Calculated properties

Within DD-PBE0 on HSE06 geometries, Sc at the Zr position adjacent to Cl at the O position (ScZr–ClO) in monoclinic zirconium(IV) oxide (charge +1, spin 1/2, on the O site with 3 Zr at a mean 2.09 Å, about C1 symmetry, nucleus: Zr with 6 O at 2.03 to 2.28 Å and 1 Cl at 2.54 Å, 4.92 Å from the atom with the most spin) (remark: this charge is never the stable one; the isotropic part is numerically unsure by about 3 MHz; the isotropic part lacks core polarization) is found to have an isotropic hyperfine parameter a for zirconium-91 of -9.71 MHz.

Within PBEsol on HSE06 geometries, Zr at the Al position adjacent to C at the N position (ZrAl–CN) in wurtzite aluminium nitride (charge +1, spin 1/2, about C3v symmetry, nucleus: Zr with 3 N at 2.04 Å and 1 C at 2.10 Å, part of the defect, 2.1 Å from the atom with the most spin) (remark: the isotropic part is numerically unsure by about 3 MHz; the isotropic part lacks core polarization) is found to have an isotropic hyperfine parameter a for zirconium-91 of -277 MHz.

Within DD-PBE0 on HSE06 geometries, Zr at the Hf position adjacent to Ca at the Hf position (ZrHf–CaHf) in monoclinic hafnium(IV) oxide (P2₁/c, No. 14) (charge -1, spin 1/2, about C1 symmetry, nucleus: Zr with 7 O at 1.95 to 2.30 Å, part of the defect, 3.83 Å from the atom with the most spin) (remark: this charge is never the stable one; the isotropic part is numerically unsure by about 3 MHz; the isotropic part lacks core polarization) is found to have an isotropic hyperfine parameter a for zirconium-91 of 0.12 MHz.

Sr at the Hf position adjacent to La at the Zr position (SrHf–LaZr) in hafnium zirconate (Pc, No. 7) (polar orthorhombic phase, Hf and Zr in alternate (001) planes, charge 0, spin 1/2, about C1 symmetry, nucleus: Zr with 7 O at 2.11 to 2.19 Å, 2.14 Å from the atom with the most spin) was studied in r2SCAN on HSE06 geometries (remark: the defect's images may have set the spin's place; the isotropic part is numerically unsure by about 3 MHz; the isotropic part lacks core polarization; in a test radical the isotropic part was over 25% off the all-electron value), where its isotropic hyperfine parameter a for zirconium-91 equals 8.60 MHz.

N at the O position adjacent to N at the O position (NO–NO) in zirconium(IV) silicate (I4₁/amd, No. 141) (charge -1, spin 1/2, about C1 symmetry, nucleus: Zr with 7 O at 2.13 to 2.30 Å and 1 N at 2.16 Å, 2.16 Å from the atom with the most spin) was studied in PBEsol on HSE06 geometries (remark: this charge is never the stable one; the isotropic part is numerically unsure by about 3 MHz; the isotropic part lacks core polarization), where its isotropic hyperfine parameter a for zirconium-91 equals 10.6 MHz.

Within PBEsol on HSE06 geometries, Zr at the Si position adjacent to Ge at the Si position (ZrSi–GeSi) in alpha-quartz silicon(IV) oxide (P3₂21, No. 154) (charge -1, spin 1/2, about C1 symmetry, nucleus: Zr with 5 O at 1.92 to 2.57 Å, part of the defect, 3.15 Å from the atom with the most spin) (remark: a lower, rearranged state exists; the isotropic part is numerically unsure by about 3 MHz; the isotropic part lacks core polarization) is found to have an isotropic hyperfine parameter a for zirconium-91 of -5.39 MHz.

Within r2SCAN on HSE06 geometries, Y on Al's site next to Zr on Al's site in alpha-Al2O3 (R-3c) (charge 0, spin 1/2, about C3 symmetry, nucleus: Zr with 6 O at 2.05 to 2.16 Å, part of the defect and with the most spin) (remark: hardly checked against measurements for such a metal; much of the isotropic part may be the PAW potential's error; the isotropic part is numerically unsure by about 3 MHz; the orbital term is left out, and may be large; the isotropic part lacks core polarization; in a test radical the isotropic part was over 25% off the all-electron value) is found to have an isotropic hyperfine parameter a for zirconium-91 of 40.6 MHz.

Within r2SCAN on HSE06 geometries, interstitial O adjacent to Zr at the La position (Oᵢ–Zr_{La}) in hexagonal lanthanum sesquioxide (charge 0, spin 1/2, about Cs symmetry, nucleus: Zr with 5 O at 2.01 to 2.13 Å, part of the defect, 3.33 Å from the atom with the most spin) (remark: this charge is never the stable one; the isotropic part is numerically unsure by about 3 MHz; the isotropic part lacks core polarization; in a test radical the isotropic part was over 25% off the all-electron value) is found to have an isotropic hyperfine parameter a for zirconium-91 of 2.50 MHz.

Zr at the Ga position adjacent to Be at the Ga position (ZrGa–BeGa) in beta-gallium sesquioxide (C2/m, No. 12) (charge +1, spin 1/2, on the Ga site with 4 O at a mean 1.84 Å and the Ga site with 6 O at a mean 2.00 Å, about C1 symmetry, nucleus: Zr with 6 O at 2.02 to 2.16 Å, part of the defect, 4.69 Å from the atom with the most spin) was studied in DD-PBE0 on HSE06 geometries (remark: the isotropic part is numerically unsure by about 3 MHz; the isotropic part lacks core polarization), where its isotropic hyperfine parameter a for zirconium-91 equals -0.10 MHz.